Simulation summary

The etch step (*Si)(*SiF)2SiF + MeOH(g) → (*Si)(*SiF)2Si(OCH3) + HF(g) (MeOH replacing F) on Si(110) with a monolayer of F (one on each outermost Si atom) (1.25 nm² cell) was studied in HSE06-D3(BJ)//r2SCAN+rVV10 (remark: not checked against measurements), where its reactant adsorption energy (negative if bound) equals -0.45 eV, its overall reaction energy (isolated reactants to isolated products) equals 0.06 eV, its ΔE_rxn from isolated reactants to adsorbed products (before desorption) equals 0.17 eV and its desorption energy E_des of the volatile product equals -0.11 eV. Within RPBE//r2SCAN+rVV10, the reaction N-H* + AlMe3 → N-AlMe2* + CH4 (first ligand exchange) on α-cristobalite SiO2(101) with a surface NH2 density of 4.9 nm⁻² (1.63 nm² cell) (remark: not checked against measurements; the surface is metastable, as it has a lower form) is found to have a reactant adsorption energy (negative if bound) of -0.64 eV, an overall reaction energy ΔE (isolated reactants → isolated products) of -0.88 eV, a net energy change from isolated reactants to isolated products at the most favorable site examined of -1.40 eV, an E(adsorbed products before desorption) − E(separated reactants) of -0.72 eV and an E_des of the gas-phase product of -0.16 eV.